## Mg2Si (Fm-3m), ε_[111] = +2.4%, uniaxial
GGA-PBEsol results
remark: doubtful: the gap is so narrow that the bands may be crossed or inverted
calculated band gap: 0.0 eV
observed: unstrained Mg2Si (antifluorite, Fm-3m): band gap = 0.77 eV (0 K)